Simulation summary

At the r2SCAN meta-GGA level, scandium nickel phosphide (ScNiP) (No. 11) shows a 450 nm reflectance of 46 %, a 550 nm reflectance of 47 %, a 633 nm reflectance of 50 % and a 650 nm reflectance of 50 %.
According to r2SCAN meta-GGA, CaMg2Se3 (Immm) has a formation energy per atom of -1.72 eV per atom.